Calculated properties

Calculations on K3NbF8 (space group #186) with DFT (r2SCAN) yield an energy separation to the next conduction band of 0.00 eV, a valence-band hole effective mass of 4.9 m_0, a DOS effective mass m*_DOS (holes) of 11 m_0, an effective valence band density of states (300 K) of 9.5e+20 cm⁻³ and an energy offset between the first and second valence bands of 0.42 eV.

Calculations on CeUO5 (space group #15) with DFT (r2SCAN) yield an energy separation to the next conduction band of 0.00 eV, a valence-band hole effective mass of 1.1 m_0, a DOS effective mass m*_DOS (holes) of 1.7 m_0, an effective valence band density of states (300 K) of 5.5e+19 cm⁻³ and an energy offset between the first and second valence bands of 0.18 eV.

With DFT (r2SCAN), we obtain for CeMgTeO6 (space group #163) an energy separation to the next conduction band of 0.00 eV, a valence-band hole effective mass of 3.4 m_0, a DOS effective mass m*_DOS (holes) of 12 m_0, an effective valence band density of states (300 K) of 1e+21 cm⁻³ and an energy offset between the first and second valence bands of 0.03 eV.

With DFT (r2SCAN), we obtain for CaCeNb2O8 (space group #82) an energy separation to the next conduction band of 0.00 eV, a valence-band hole effective mass of 2.4 m_0, a DOS effective mass m*_DOS (holes) of 5.6 m_0, an effective valence band density of states (300 K) of 3.3e+20 cm⁻³ and an energy offset between the first and second valence bands of 0.00 eV.

With DFT (r2SCAN), we obtain for K2CeTeO6 (space group #225) an energy separation to the next conduction band of 0.11 eV, a valence-band hole effective mass of 2.0 m_0, a DOS effective mass m*_DOS (holes) of 8.5 m_0, an effective valence band density of states (300 K) of 6.2e+20 cm⁻³ and an energy offset between the first and second valence bands of 0.00 eV.

With DFT (r2SCAN), we obtain for K2InNpO6 (space group Fm-3m) an energy separation to the next conduction band of 0.87 eV, a valence-band hole effective mass of 2.5 m_0, a DOS effective mass m*_DOS (holes) of 17 m_0, an effective valence band density of states (300 K) of 1.7e+21 cm⁻³ and an energy offset between the first and second valence bands of 0.00 eV.

Calculations on Na2CeTeO6 (space group #148) with DFT (r2SCAN) yield an energy separation to the next conduction band of 0.05 eV, a valence-band hole effective mass of 5.4 m_0, a DOS effective mass m*_DOS (holes) of 12 m_0, an effective valence band density of states (300 K) of 1.1e+21 cm⁻³ and an energy offset between the first and second valence bands of 0.00 eV.

Calculations on BaSrCeZrO6 (space group #2) with DFT (r2SCAN) yield an energy separation to the next conduction band of 0.00 eV, a valence-band hole effective mass of 3.5 m_0, a DOS effective mass m*_DOS (holes) of 9.4 m_0, an effective valence band density of states (300 K) of 7.3e+20 cm⁻³ and an energy offset between the first and second valence bands of 0.00 eV.

With DFT (r2SCAN), we obtain for Rb2TiF6 (space group #186) an energy separation to the next conduction band of 0.00 eV, a valence-band hole effective mass of 31 m_0, a DOS effective mass m*_DOS (holes) of 30 m_0, an effective valence band density of states (300 K) of 4.1e+21 cm⁻³ and an energy offset between the first and second valence bands of 0.00 eV.

With DFT (r2SCAN), we obtain for KUO2(NO3)3 (space group C2/c) an energy separation to the next conduction band of 0.00 eV, a valence-band hole effective mass of 21 m_0, a DOS effective mass m*_DOS (holes) of 16 m_0, an effective valence band density of states (300 K) of 1.7e+21 cm⁻³ and an energy offset between the first and second valence bands of 0.00 eV.